Computed values

a shorted capacitor of polar (Pca21) Hf0.5Zr0.5O2 (001) between W(110) electrodes, 8 cation planes thick, ordered alloy, at -2% biaxial strain, bcc W strained to fit the film, abrupt single-domain model, polarization counted from cubic fluorite / RPBE on r²SCAN+rVV10 geometries (remark: the same calculation in HSE06 missed its lab check) / electron barrier (interface that the polarization points away from): 1.49 eV / electron barrier (interface that the polarization points toward): 1.71 eV / hole barrier (interface that the polarization points away from): 2.66 eV / hole barrier (interface that the polarization points toward): 2.45 eV
a shorted capacitor of polar (Pca21) Hf0.5Zr0.5O2 (001) between B-ended TiB2(0001) electrodes, 8 cation planes thick, ordered alloy, AlB2-type TiB2 strained to fit the film, abrupt single-domain model, polarization counted from cubic fluorite / RPBE on r²SCAN+rVV10 geometries (remark: the same calculation in HSE06 missed its lab check) / electron barrier (interface that the polarization points away from): 1.92 eV / electron barrier (interface that the polarization points toward): 2.52 eV / hole barrier (interface that the polarization points away from): 2.30 eV / hole barrier (interface that the polarization points toward): 1.70 eV
tetragonal (P4mm) PbTiO₃(001) sandwiched between RuO₂-terminated SrRuO₃(001) electrodes under short-circuit conditions, 17 cation planes thick, ending in PbO, cubic perovskite SrRuO3 strained to fit the film, abrupt single-domain model / HSE06 band edges on the r²SCAN+rVV10 line-up (remark: this method missed its lab check; a band edge is near the Fermi level in r2SCAN+rVV10, so carriers may spill into the film) / electron barrier (interface that the polarization points away from): 1.83 eV / electron barrier (interface that the polarization points toward): 0.51 eV / hole barrier (interface that the polarization points away from): 1.05 eV / hole barrier (interface that the polarization points toward): 2.37 eV
polar Pca2_1 Hf₀.₅Zr₀.₅O₂(111) slab between the (0001) faces of two ruthenium electrodes shorted together, 6 cation planes thick, ordered alloy, at +2% biaxial strain, hcp Ru strained to fit the film, abrupt single-domain model, polarization counted from cubic fluorite / PBEsol on r²SCAN+rVV10 geometries (remark: the same calculation in HSE06 missed its lab check) / electron barrier (interface that the polarization points away from): 1.58 eV / electron barrier (interface that the polarization points toward): 1.75 eV / hole barrier (interface that the polarization points away from): 2.38 eV / hole barrier (interface that the polarization points toward): 2.21 eV
tetragonal (P4mm) BaTiO₃(001) sandwiched between RuO₂-terminated SrRuO₃(001) electrodes under short-circuit conditions, 17 cation planes thick, ending in BaO, cubic perovskite SrRuO3 strained to fit the film, abrupt single-domain model, with Pb in place of all the outermost cations at its top interface, polarized away from the top interface / LDA on r²SCAN+rVV10 geometries (remark: the same calculation in HSE06 missed its lab check; a band edge is near the Fermi level in r2SCAN+rVV10, so carriers may spill into the film) / electron barrier (interface that the polarization points away from): 0.62 eV / electron barrier (interface that the polarization points toward): 0.00 eV / hole barrier (interface that the polarization points away from): 1.14 eV / hole barrier (interface that the polarization points toward): 1.76 eV
polar o-phase (Pca21) Hf₀.₅Zr₀.₅O₂ (001) layer between two grounded Si-terminated CoSi₂ (001) contacts, 8 cation planes thick, ordered alloy, fluorite-type CoSi2 strained to fit the film, abrupt single-domain model, polarization counted from cubic fluorite, with 1 O removed for each outermost cation at its top interface, polarized away from the top interface / RPBE on r²SCAN+rVV10 geometries (remark: the same calculation in HSE06 missed its lab check; the electrode is strained by up to 5.1%) / electron barrier (interface that the polarization points away from): 1.37 eV / electron barrier (interface that the polarization points toward): 1.38 eV / hole barrier (interface that the polarization points away from): 2.78 eV / hole barrier (interface that the polarization points toward): 2.77 eV
wurtzite-type Al₀.₇₅Sc₀.₂₅N(0001) capacitor with N-terminated TaN(111) electrodes at zero bias, 8 cation planes thick, ordered alloy with zigzag chains of the rarer cation, rock-salt TaN strained to fit the film, abrupt single-domain model / PBEsol with a finer k-mesh on r²SCAN+rVV10 geometries (remark: the same calculation in HSE06 missed its lab check; an electrode reconstructed) / electron barrier (interface that the polarization points away from): 1.57 eV / electron barrier (interface that the polarization points toward): 1.96 eV / hole barrier (interface that the polarization points away from): 2.14 eV / hole barrier (interface that the polarization points toward): 1.75 eV
a shorted capacitor of wurtzite Al0.67Sc0.33N (0001) between N-ended HfN(111) electrodes, 8 cation planes thick, ordered alloy with zigzag chains of the rarer cation, rock-salt HfN strained to fit the film, abrupt single-domain model / RPBE on r²SCAN+rVV10 geometries (remark: the same calculation in HSE06 missed its lab check; an electrode reconstructed) / electron barrier (interface that the polarization points away from): 1.72 eV / electron barrier (interface that the polarization points toward): 0.97 eV / hole barrier (interface that the polarization points away from): 1.06 eV / hole barrier (interface that the polarization points toward): 1.82 eV
wurtzite Al₀.₆₇Sc₀.₃₃N(0001) thin-film capacitor with its top and bottom Al(111) electrodes shorted together, 10 cation planes thick, ordered alloy with zigzag chains of the rarer cation, fcc Al strained to fit the film, abrupt single-domain model / RPBE on r²SCAN+rVV10 geometries (remark: the same calculation in HSE06 missed its lab check; an electrode reconstructed) / electron barrier (interface that the polarization points away from): 0.83 eV / electron barrier (interface that the polarization points toward): 0.98 eV / hole barrier (interface that the polarization points away from): 2.17 eV / hole barrier (interface that the polarization points toward): 2.02 eV
wurtzite-type Al₀.₇₅Sc₀.₂₅N(0001) capacitor with Si-terminated CoSi₂(111) electrodes at zero bias, 8 cation planes thick, ordered alloy with zigzag chains of the rarer cation, fluorite-type CoSi2 strained to fit the film, abrupt single-domain model / LDA on r²SCAN+rVV10 geometries (remark: the same calculation in HSE06 missed its lab check; an electrode reconstructed) / electron barrier (interface that the polarization points away from): 1.10 eV / electron barrier (interface that the polarization points toward): 1.51 eV / hole barrier (interface that the polarization points away from): 2.45 eV / hole barrier (interface that the polarization points toward): 2.04 eV
polar Pca2_1 Hf₀.₅Zr₀.₅O₂(001) slab between the (110) faces of two molybdenum electrodes shorted together, 8 cation planes thick, ordered alloy, bcc Mo strained to fit the film, abrupt single-domain model, polarization counted from cubic fluorite, with 1/2 N added for each outermost cation at its top interface, polarized away from the top interface / HSE06 band edges on the r²SCAN+rVV10 line-up (remark: this method missed its lab check) / electron barrier (interface that the polarization points away from): 1.93 eV / electron barrier (interface that the polarization points toward): 1.93 eV / hole barrier (interface that the polarization points away from): 3.84 eV / hole barrier (interface that the polarization points toward): 3.84 eV
metal–insulator–metal stack (P42/nmc HfO₂ (100) film, TiN (111) electrodes with Ti termination, short-circuited), 8 cation planes thick, clamped to the polar phase's lattice, pseudocubic indices, fourfold axis in the plane along the polar phase's long axis, rock-salt TiN strained to fit the film, abrupt single-domain model / PBEsol with a finer k-mesh on r²SCAN+rVV10 geometries (remark: the same calculation in HSE06 missed its lab check) / electron barrier (mean of both interfaces): 0.65 eV / hole barrier (mean of both interfaces): 3.88 eV